Crystal	System	Functional	Remark	Integrated molar absorption coefficient summed over their IR stretching bands (after the step, field normal to the surface) [km/mol]
H-terminated Si(110) (apart from the reaction site)	cell's unreacted Ge-H bonds (1, held in place) around the step SiH3* → SiH* + H2(g) (at two bonded surface atoms (Ge-SiH3 and Ge-H)), in-plane cell area of 1.3 nm²	PBEsol Born charges	not checked against measurements; the product may have lower forms; rough, from few k-points	11